r²SCAN+rVV10 gives the etch step (*Ge)GeHCl2 → *GeCl + GeHCl(g) (GeHCl leaving) on Ge(111) with a single hydrogen atom chemisorbed on each first-layer germanium atom (1.25 nm² supercell) a length of the new Ge-Cl bond in the product of 2.20 Å.